{"compound": "LiTlO", "space_group": "#129", "method": "rev-vdW-DF2", "volume [Å^3/atom]": 15}
{"compound": "Cs7I6", "space_group": "#148", "method": "DFT-r2SCAN", "mass density [g/cm³]": 3.41, "energy above the lowest-energy combination of other phases [meV per atom]": 19, "cohesive energy per atom [eV/atom]": 2.57}
{"compound": "Na2TeO3", "space_group": "#173", "method": "DFT-r2SCAN", "mass density [g/cm³]": 4.16, "cohesive energy per atom [eV/atom]": 3.73}
{"compound": "Mg2NCl", "space_group": "P63/mmc", "method": "DFT-r2SCAN", "E_f [eV/atom]": -1.4}
{"compound": "FeScTiS4", "space_group": "#74", "method": "DFT-r2SCAN", "net magnetic moment μ [Bohr magnetons per atom]": 0.4}
{"compound": "K2AgTaS4", "space_group": "Fddd", "method": "HSEsol", "net magnetic moment μ [Bohr magnetons per atom]": 0.0}
{"compound": "double perovskite Ca2NiReO6", "method": "DFT-r2SCAN", "net magnetic moment μ [Bohr magnetons per atom]": 0.1}
{"compound": "CsCd4S4Br", "space_group": "P3m1", "method": "DFT-HSE06", "E_f [eV/atom]": -0.9}